With r2SCAN, we obtain for H diffusing interstitially in trigonal Nb2N (niobium subnitride) (P-31m) (at the highest-energy saddle point for 3D diffusion, H coordinated by 4 Nb and 3 N) a lower vibrational energy ħω of H perpendicular to the migration path (host atoms fixed) of 193 meV and an upper local-mode energy ħω_⊥ of hydrogen transverse to the path (frozen host) of 242 meV.

Calculations on a Zn atom (bonded to 4 O; 2.97 Å from the defect) at an O vacancy holding two H (charge 0; as two H on metals; the missing O was bonded to 3 In and 1 Zn; nearest metals In at 2.1 Å, Zn at 2.1 Å, In at 2.2 Å, In at 2.6 Å and Zn at 2.9 Å) in amorphous In-Zn oxide (In:Zn = 1:3) with HSE06 on r²SCAN geometries (remark: such values missed their lab check; a learned potential made the glass) yield a ⁶⁷Zn quadrupole coupling C_Q (eQV_zz/h) of 13.9 MHz.

Calculations on an In atom (neighbours O at 2.14, 2.16, 2.18, 2.19, 2.23 and 2.27 Å; nearest metal Zn at 3.08 Å; 6.01 Å from the defect) at an O vacancy (charge +1; the missing O was bonded to 2 In, 1 Ga and 1 Zn; nearest metals Zn at 2.2 Å, In at 2.3 Å, In at 2.3 Å, Ga at 2.5 Å and Zn at 3.3 Å) in InGaZnO4 in the amorphous state with r2SCAN (remark: a learned potential made the glass; the structure isn't a minimum in HSE06; it may ionize in a larger cell; this form is never the stable one in HSE06) yield a l = 0 component of the spin population in the atom's PAW augmentation sphere of 0.003 electrons, a p-orbital spin population in the atom's PAW sphere of 0.001 electrons and an on-site d spin population (PAW sphere) of 0.000 electrons.

Calculations on an O atom (bonded to 3 In; 3.54 Å from the defect) at an O vacancy (charge +2; the missing O was bonded to 1 In, 1 Ga and 2 Zn; nearest metals Zn at 2.0 Å, Zn at 2.3 Å, In at 2.6 Å, Ga at 2.6 Å and In at 3.3 Å) in a-In–Ga–Zn–O with cation ratio In:Ga:Zn = 3:1:2 with LAK on r²SCAN geometries (remark: such values missed their lab check; a learned potential made the glass) yield a C_Q(¹⁷O) of 3.95 MHz.

Calculations on a free-standing (001) film of 6 cation layers cut from antipolar orthorhombic (Pbca) HfO2 (indexed on a 10.0 × 5.2 × 5.0 Å cell, with 5 H2O taken up on each face per 52 Å² cell) with r²SCAN+rVV10 (remark: not checked against measurements; some molecules are loosely bound and turn easily; sensitive to the arrangement of H; the k-mesh can miss a band edge) yield an ionisation energy (mean of both faces) of 6.16 eV, an Eea averaged over the two sides of 1.40 eV and a calculated electronic band gap (counting any surface states) of 4.75 eV.

Calculations on the reaction Ge2H6(g) → GeH3* + GeH3* (dissociative adsorption) at the two atoms of one dimer (bare Si and bare Si) on otherwise H-covered Si(001)-2×1, with one C atom just under the site (2.36 nm² cell) with transition-state theory on rev-vdW-DF2//r²SCAN+rVV10 (remark: r2SCAN+rVV10 missed its lab check on barriers; a lower path may exist) yield a log10 of the rate coefficient in s⁻¹ for crossing the barrier out of the adsorbed state at 800 °C of 8.1 and a log10 of the rate coefficient in s⁻¹ for crossing the barrier out of the adsorbed state at 1000 °C of 8.7.

Calculations on a substitutional B impurity at the Ta site (B_Ta) in ferroelectric lithium metatantalate (R3c) with G₀W₀@r²SCAN + r²SCAN relaxation energies (remark: the carriers may be the host's own; a charge may not be stable; the host's gap is unsure; the carriers probably lie mostly on the host's atoms; a doubtful quasiparticle; not converged with the cell's size; not checked against measurements) yield a transition level ε(3+/4+) measured from the VBM of 0.01 eV.

Calculations on the reaction O-H* + SiH4 → O-SiH3* + H2 on a-SiO2 (4.1 OH/nm²) (in-plane cell area 1.45 nm², pressure of the gas 10 Pa) with transition-state theory on HSE06-D3(BJ)//r²SCAN+rVV10 (remark: not checked against measurements; one patch of a glass that a learned potential made; the slab has a lower form) yield a lg(k_des/s⁻¹) for gaseous product desorption, T = 250 °C of 12.2.

Calculations on boundary self-diffusion in fcc Cu along the Σ5 (310)[001] STGB with r2SCAN (remark: this method missed its lab check) yield an activation enthalpy of diffusion in the [001] direction, including any defect formation enthalpy of 0.62 eV, an activation enthalpy of diffusion in the [1-30] direction, including any defect formation enthalpy of 0.99 eV and a change in diffusion activation energy from bulk to boundary (direction of lowest activation energy) of -1.35 eV.

Calculations on the gas-phase bond fission of MoH(CO) yielding Mo(CO) + H with B2GP-PLYP-D3(BJ)//ωB97X-D3(BJ) (remark: not checked against measurements) yield a dissociation energy at 0 K of 2.81 eV.

With rev-vdW-DF2, we obtain for the reaction Ir(C2H4)(Cp)* → Ir(Cp)* + C2H4* on Si-terminated IrSi(011) (axes b < a < c) (remark: this method puts whole depositions too far uphill) an energy change of the surface reaction, each species adsorbed on its own of -0.88 eV.

With r2SCAN, we obtain for the Ag interstitial (Ag_i) in wurtzite gallium mononitride (P63mc) (remark: this charge state isn't settled) a Q_Bader(Ag), q = +2 of 0.47 e.